Calculated properties

formula & space group & theory & magnetic moment per atom [μB per atom] \\
\hline
ZrGa2 & Cmmm & r²SCAN & 0.00 \\
KCrSbO6 & P2/c & r²SCAN & 0.00 \\